First-principles data

single-layer h-BN (no substrate) with Bi_B next to V_N was studied in rev-vdW-DF2 (remark: such values missed their lab check), where its (+/0) defect level above the top of the valence band equals 1.03 eV, its (+1/0) transition level referenced to vacuum equals -4.94 eV, its (0/-) defect level above the top of the valence band equals 2.98 eV and its (0/-1) transition level referenced to vacuum equals -2.99 eV.
The band of the antisymmetric Ga-N stretch of N bonded to three Ga and Si (the higher in wavenumber of 2 such; one mode per cell) at the reacting site after the step SiMe3(NMe2) → SiMe3* + NMe2* on bare GaN(10-10) (1.0 nm² cell) was studied in rev-vdW-DF2 (remark: not checked against measurements; the product may have lower forms), where its infrared intensity per cell for polarization perpendicular to the surface equals 0.0 km/mol.
Within GGA-PBEsol, the band of the torsion of OH2 bonded to La (mixed with the torsion of OH bonded to Si; one mode per cell) at the reacting site before the step La-O-H* + HfCl4 → La-O-HfCl3* + HCl (earlier: LaCp3 binds at O-H and loses Cp as CpH, then H2O replaces the grafted group's Cp with OH, releasing CpH (twice)) on α-cristobalite SiO2(101) with a single-silanol density of 4.9 nm⁻² (supercell cross-section 1.6 nm²) (remark: such values missed their lab check in r2SCAN+rVV10; other bonds also changed, which the equation doesn't show; less sure, as it couples to atoms that were held) is found to have an ω_harm of 481 cm⁻¹.
Within HSE, vanadium (V, which isn't a vacancy) on Al's site in Al2SbAs (P-4m2) (an ordered alloy) (remark: this method missed its lab check on levels) is found to have a PL band width W(300 K) for hole capture by the -1 state of 0.25 eV.